First-principles data

[SCAN] BaPt2Zn4 (I4/mmm): density of states within about 0.2 eV of the Fermi level = 0.351 states/eV per atom
[DFT-r2SCAN] YNi2In4 (I4/mmm): density of states within about 0.2 eV of the Fermi level = 0.584 states/eV per atom